First-principles data

Q: What does DFT-PBEsol give for MgAg2GeS4 in P-42m?
A: The lowest optical-branch frequency at the BZ center (negative for an imaginary mode) is 25.03 cm^-1.

Task: estimate the DFT-PBEsol result for AlFe6Ge in P4/mmm.
Answer: incompressibility 200 GPa

Task: estimate the DFT-PBEsol result for Al4CuMo3 in P4/mmm.
Answer: lowest optical-branch frequency at the BZ center (negative for an imaginary mode) 94.61 cm^-1

Task: estimate the DFT-PBEsol result for ordered In0.25Al0.75As in Pm.
Answer: density 4.265 g/cm^3, avg. NN distance rNN 2.474 Å, lattice constant a 6.701 Å, cell length b 4.079 Å, length of lattice vector c 7.058 Å and interaxial angle β in the conventional cell 90.05 deg

Task: estimate the PET-MAD-S 1.6+D3(BJ) (machine-learned potential) result for CsRb2Ir3S6 in Cm (+1% biaxial strain in the (001) plane).
Answer: strain energy 2.253 meV atom⁻¹ and direction-averaged in-plane stress σip (positive for tension) 1.638 GPa

Q: What does HSE12s give for Mo2P3 in P-6m2?
A: The theoretical energy gap is 0.00 eV.

Q: What does HSE12 give for CuGeP2 in I-42d?
A: The density of electronic states g(E) within roughly 0.2 eV on either side of the Fermi level is 0.404 states/eV per atom.

Q: What does DFT (r2SCAN) give for BiMgAu in P3m1?
A: The volume per atom is 24.1 Å³ per atom.